Computed values

Crystal; Symmetry; Case; Functional; Result
HfTi2N2; Immm; at 5 GPa; vdW-DF3-opt2; mean density of states in a window of roughly ±0.2 eV centred on EF 0.400 states/eV per atom
ordered Rb₀.₆K₀.₄I; Immm; -; r²SCAN+D3(BJ)-ATM; conduction-band effective mass 0.35 m_e